DFT results

According to HISS, a vacant Ge site (Va_Ge) in rutile GeO2 (net spin 2 μB at charge -2 and 1 μB at charge -3) (remark: such values missed their lab check) has a vertical emission energy if radiative (electron capture at charge -2) of 0.88 eV, a vertical photoionization energy (electron release from charge -3) of 4.12 eV, a vertical emission energy if radiative (hole capture at charge -3) of 0.92 eV and a vertical photoionization energy (hole release from charge -2) of 4.16 eV.
According to r2SCAN+rVV10, the band of the umbrella of CH3 bonded to C (2 modes per cell) at the reacting site after the step ZnEt* → Zn* + Et* (earlier: ZnEt2 dissociates at its bond to Et) on Ir(111) (clean) (1.0 nm² cell) (remark: not checked against measurements; noisy force constants; the product may have lower forms) has an infrared intensity (per cell, field normal to the surface) of 0.1 km/mol.
At the HSE06 on r2SCAN geometries level, a Zn atom (neighbours O at 1.93, 1.98, 2.02 and 2.11 Å; nearest metal Ga at 2.75 Å; 2.3 Å from the defect) at interstitial H (charge +1; as a hydroxyl; nearest metals Zn at 2.3 Å, Zn at 2.6 Å, In at 2.7 Å, Ga at 2.7 Å and Zn at 2.7 Å) in non-crystalline InGaZnO4 formed by cooling at 270 kelvin per picosecond (remark: such values missed their lab check; a learned potential made the glass) shows a quadrupole coupling C_Q of ⁶⁷Zn of 21.6 MHz and a field-gradient asymmetry η of 0.69.
At the DD-PBE0 level, F occupying the oxygen site in amorphous 3:2:1 In-Ga-Zn oxide (at an O site originally bonded to Ga at 1.85 Å, Ga at 1.88 Å, In at 2.20 Å) (remark: a learned potential made the glass; not checked against measurements; one site in one model) shows a Fermi level, counted upwards from the conduction band minimum, at which the ion takes two electrons and parts into a neutral O vacancy and a distant ion (charge +1) of 0.30 eV.
According to r2SCAN on r2SCAN+rVV10 geometries, a C atom (in C10H8Mg; bonded to H and 2 C, and to 3 Ta of the surface) of reacted MgCp2 (split into C10H8Mg (on Ta) and 2 × H (on Ta)) on Ta(110) (clean surface) (coverage 0.81 per nm²) (remark: other products may be lower) has a Bader charge of C (ground state) of -0.51 e, a Bader charge of C (with the core hole, counting its charge) of -1.23 e and an adsorbate's gain of Bader electrons with the core hole (which overstates the charge transfer) of 0.76.
At the LAK on r2SCAN geometries level, a Zn atom (neighbours O at 1.94, 1.95 and 2.04 Å; H at 1.71 Å; nearest metal Ga at 2.76 Å; 1.71 Å from the defect) at an O vacancy holding one H (charge 0; as H on metal; the missing O was bonded to 1 In and 2 Zn; nearest metals Zn at 1.8 Å, Zn at 1.9 Å, In at 2.5 Å, Zn at 2.8 Å and In at 3.0 Å) in amorphous In-Ga-Zn oxide (In:Ga:Zn = 1:1:4) (remark: a learned potential made the glass; this form is never the stable one in HSE06) shows a net s spin on the atom (in its PAW sphere) of 0.003 electrons, a net p spin on the atom (in its PAW sphere) of 0.005 electrons and a net d spin on the atom (in its PAW sphere) of 0.007 electrons.
According to rev-vdW-DF2, the band of the rock of SiH2 bonded to Cl and O (mixed with the antisymmetric Al-O stretch of O bonded to two Al and Si; one mode per cell) at the reacting site after the step O-H* + SiH2Cl2 → O-SiH2Cl* + HCl on hydroxylated α-Al2O3(0001), with 15.3 bridging OH per nm² (1.4 nm² cell) (remark: not checked against measurements; the product may have lower forms) has an infrared intensity (per cell, field normal to the surface) of 3.7 km/mol.
According to HSE, the Si–Ag complex (Si_Zn–Ag_Zn) in wurtzite ZnO (charge +2, spin 1/2, about C1 symmetry, nucleus: Si with 4 O at 1.63 to 1.67 Å, part of the defect, 3.59 Å from the atom with the most spin) has a net spin on the atom (in its Voronoi cell) of 0.000 electrons.
According to HISS, Mn substituting for Sn (Mn_Sn) in rutile SnO2 (net spin 3 μB at charge 0 and 4 μB at charge -1) (remark: the carrier changes its orbital on the way; from an extrapolated curve; such barriers missed their lab check, and real ones can be far lower) has a classical capture barrier from the configuration-coordinate curves (electron capture at charge 0) of 0.01 eV.
According to r²SCAN, extra O atom at an interstitial site near the SiO2/Si3N4 interface (3.0 Å into the amorphous SiO2 from interface 1, bonded to 2 Si at charge 0, bonded to 2 Si at charge -2, Fermi level at the VBM of amorphous Si3N4, against O2 molecules) (remark: one site in one model; not converged with the cell's size; not checked against measurements) has a formation energy (charge -2) of 2.89 eV.
According to HSE, Au substituting for Zr (Au_Zr) in baddeleyite (ZrO2) (net spin 0 μB at charge +1 and 1 μB at charge 0) (remark: one charge is never the lowest (negative U); the carrier changes its orbital on the way; one vibration describes it poorly; the host also self-traps holes; such barriers missed their lab check, and real ones can be far lower) has a classical capture barrier from the configuration-coordinate curves (hole capture at charge 0) of 0.29 eV.
At the r2SCAN+rVV10//rev-vdW-DF2 level, Co(CO)3(NO) adsorbed on Co/Si-terminated CoSi(100) precovered with 4.3 I per nm² (1.17 nm² cell) (remark: the same calculation in rev-vdW-DF2 missed its lab check on clean surfaces; the surface itself rearranges; an adsorbed state may be short-lived; a pose with a barely broken bond is lower; it may split as it lands; the slab's lower magnetic state isn't used) shows a change in adsorption energy from the clean surface (positive if weaker) of 0.04 eV.